Simulation summary

H2 adsorbed on the Si-terminated (112) surface of tetragonal WSi2 was studied in r2SCAN+rVV10//rev-vdW-DF2 (remark: the same calculation in rev-vdW-DF2 missed its lab check), where its adsorption energy (negative if bound) equals -0.06 eV. Within r2SCAN+rVV10, O-deficient monoclinic ZrO2 (P21/c) with 3.12% of O sites vacant and uncompensated (epitaxially constrained to the polar phase's 0% biaxially strained (001) plane, in its own most stable orientation, Zr32O62 cell) (remark: not checked against measurements) is found to have a shortest edge of the pseudocubic cell of 5.063 Å, a middle edge of the pseudocubic cell of 5.263 Å and a longest edge of the pseudocubic cell of 5.269 Å. Within PBE0-D3(BJ), the gas-phase reaction Zn(C2H5)(acac) → ZnH(acac) + C2H4 (acac: acetylacetonate) (remark: the same calculation in ωB97M-V missed its lab check on main-group barriers) is found to have an activation enthalpy at 298 K (one step) of 195.1 kJ/mol and an activation entropy at 298 K and 1 bar (one step) of -19 J/(mol K). Within r2SCAN, an In atom (with a share of the trapped electrons; neighbours O at 2.09, 2.12 and 2.34 Å; nearest metal Zn at 2.95 Å; 3.65 Å from the defect) at interstitial H (charge -1; as a hydroxyl; nearest metals Zn at 2.7 Å, In at 2.7 Å, In at 2.8 Å, Zn at 2.8 Å and In at 3.0 Å) in amorphous InZnO_x (In/Zn = 1/1) (remark: such values missed their lab check, which had only other elements; a learned potential made the glass; it may ionize in a larger cell; metals trap two of the electrons, and in HSE06 such forms are almost never as stable as charge +1; includes a lasting rearrangement of the glass; the sign means little, as η is near 1) is found to have a quadrupole coupling C_Q of ¹¹⁵In of -331 MHz and a field-gradient asymmetry η of 0.99. Sc_Si in diamond cubic silicon (Fd-3m) (energetically preferred configuration in each charge state) was studied in r2SCAN, where its isotropic principal value of the elastic dipole (positive if it expands the crystal) (charge -1, Fermi level at the valence band top) equals 8.9 eV. Within PBEsol on r2SCAN geometries, the mean line of the regular Mo atoms inside the electrode in a stack of monoclinic HfO2(010) sandwiched between Mo(110) electrodes with 5.6 additional O atoms/nm² (remark: one small model of the interface) is found to have a standard deviation over atoms of the initial-state Mo 3d shift of 0.03 eV. Within LDA, rs-Al0.67Sc0.33N with 6.25% Hf and 2.08% charge-compensating vacancies on the cation sites (unstressed, disorder represented by a single Al28Sc16Hf3N48 quasirandom cell) (remark: the same calculation in r2SCAN+rVV10 missed its lab check) is found to have an energy relative to the wurtzite phase of -35.5 meV per formula unit. An ordered monolayer of the carboxylic acid C12H24O2 (R-COOH → RCOO* + H*, R = undecyl, H* on a surface anion) on clean alpha-Al2O3 (0001) was studied in r2SCAN+rVV10 on rev-vdW-DF2 geometries (remark: not checked against measurements; a small difference, which magnifies errors), where its reaction energy per added molecule (on going from 2.56 to 3.41 per nm², negative if favourable) equals -3.9 eV and its reaction energy per added molecule (on going from 3.41 to 5.11 per nm², negative if favourable) equals -2.9 eV. Within r2SCAN+rVV10, zincblende AlN with 8.33% of the cations replaced by Hf and 8.33% of the anions by C (unstressed, disorder represented by a single Al44Hf4C4N44 quasirandom cell) is found to have a volume per cation site of 21.71 Å³. Within r2SCAN, an O atom (bonded to 3 Ga; 3.86 Å from the defect) at interstitial H (charge -1; as H on metal; nearest metals In at 1.8 Å, Zn at 2.2 Å, Zn at 2.9 Å, Zn at 2.9 Å and Ga at 3.1 Å) in amorphous InGaZnO_x (In/Ga/Zn molar ratio 1/3/2) (remark: such values missed their lab check; a learned potential made the glass; usually not the lowest form at this charge; includes a lasting rearrangement of the glass) is found to have a quadrupole coupling C_Q of ¹⁷O of 4.78 MHz and a field-gradient asymmetry η of 0.09. Within ωB97M-V//ωB97X-D3(BJ), the gas-phase electron-impact dissociative ionization e + VI2 → VI⁺ + I + 2e (remark: not checked against measurements; includes a large, rough spin-orbit shift) is found to have a thermochemical threshold energy at 0 K of 10.47 eV. Within DD-r2SCAN, Be_In in cubic indium oxide (In site with 6 O ligands, mean bond length 2.19 Å, net spin moment 1 μB when the charge is 0 and 0 μB when it is -1) (remark: the same atoms are lower as another defect; such values missed their lab check) is found to have a vertical emission energy if radiative (electron capture at charge 0) of 0.58 eV and a vertical photoionization energy (electron release from charge -1) of 2.91 eV. the P atom at the [1-210]-axis symmetric tilt grain boundary on the (10-12) plane of hcp Ru (on the Ru site under the strongest compression, 1 solute/0.69 nm²) was studied in r2SCAN (remark: this method missed its lab check), where its segregation energy from a substitutional site in bulk Ru (negative if bound) equals -1.50 eV. the gas-phase dissociative electron attachment e⁻ + AlHMeCl → AlMeCl + H⁻ was studied in ωB97M-V//ωB97X-D3(BJ) (remark: not checked against measurements), where its thermochemical threshold energy at 0 K equals 2.87 eV. wurtzite AlN co-doped with Mg (25% of cation sites) and Zr (25% of cation sites) (unstressed, disorder represented by a single Al24Mg12Zr12N48 quasirandom cell) was studied in LDA (remark: the same calculation in r2SCAN+rVV10 missed its lab check), where its electromechanical coupling kt² equals 36.0 %. Within scalar-relativistic MP2, an isolated Co⁰–Sb⁰ atom pair (lowest electronic state found, relative to the separated-atom limit) (remark: not checked against measurements) is found to have an interaction energy (2.2 Å apart) of -1.335 eV. Within r2SCAN on r2SCAN+rVV10 geometries, a Hf atom (bonded to 4 I, and to O of the surface) of intact adsorbed HfI4 on O-terminated TiN(111) (1 ML of O on the sites of the next N layer, with H on one third of the O atoms) (adsorption density 1.08 nm⁻²) (remark: an idealized termination) is found to have a Bader charge of Hf (ground state) of 2.12 e, a Bader charge of Hf (with the core hole, counting its charge) of 1.79 e and an adsorbate's gain of Bader electrons with the core hole (which overstates the charge transfer) of 0.90. [MoF(OH)(H2O)4]⁺(aq) (octahedrally coordinated, quartet spin state) was studied in B3LYP-D4/C-PCM with 12 explicit outer waters, where its mean bond length from Mo to F equals 2.008 Å, its mean bond length from Mo to hydroxide equals 2.067 Å, its mean bond length from Mo to water equals 2.185 Å, its number of hydrogen bonds donated to the outer waters equals 9 and its number of hydrogen bonds accepted from the outer waters equals 5. gaseous YBr3 (name: yttrium tribromide) was studied in ωB97X-D3(BJ), where its harmonic wavenumber (mode 1 of 6 in ascending order) equals 37 cm-1, its harmonic wavenumber (mode 2 of 6 in ascending order) equals 51 cm-1, its harmonic wavenumber (mode 3 of 6 in ascending order) equals 52 cm-1, its harmonic wavenumber (mode 4 of 6 in ascending order) equals 213 cm-1, its harmonic wavenumber (mode 5 of 6 in ascending order) equals 309 cm-1 and its harmonic wavenumber (mode 6 of 6 in ascending order) equals 309 cm-1. Within r2SCAN+rVV10, Si(OEt)4 adsorbed on Si0.5Ge0.5(100)-(2×1), with one H on each dimer atom (adsorbed without dissociation, 0.82/nm²) (remark: one random arrangement of the alloy) is found to have a deformation energy of the surface of 0.01 eV, a deformation energy of the adsorbate of 0.02 eV, an interaction energy of the deformed adsorbate and surface of -0.59 eV and a nonlocal dispersion term of the adsorption energy of -0.48 eV. Within RPBE on r2SCAN geometries, Ga on Ir's site at the top of the slip by 1/6[11-2] on (111) in Ir (Fm-3m) (remark: not checked against measurements) is found to have a segregation energy (on the site nearest the fault plane, negative if bound) of -0.179 eV. CF3C(O)CC(O)CF(O)O* → CF3C(O)CCO* + OCFO* on Cu(111) was studied in r2SCAN+rVV10//rev-vdW-DF2 (remark: not checked against measurements), where its reaction energy (each species adsorbed separately) equals -1.02 eV. Within dielectric-dependent range-separated hybrid r2SCAN, an adatom of Sn on free-standing monolayer 2H-MoSe2 (remark: such values missed their lab check) is found to have a transition level above valence band (+2/+1) of 0.22 eV, a transition level below conduction band (+2/+1) of 2.21 eV, a transition level relative to the vacuum level (+2/+1) of -5.76 eV, a transition level above valence band (+1/0) of 1.11 eV, a transition level below conduction band (+1/0) of 1.33 eV and a transition level relative to the vacuum level (+1/0) of -4.88 eV. Within optB88-vdW//rev-vdW-DF2, the SiH3CH3–NiSi(010) adsorption system (nickel/silicon surface termination, Miller indices in the b < a < c setting) (remark: the same calculation in rev-vdW-DF2 missed its lab check) is found to have an adsorption energy (negative if bound) of -0.79 eV and a formation energy (against CH4(g), SiH4(g) and H2(g)) of -0.54 eV.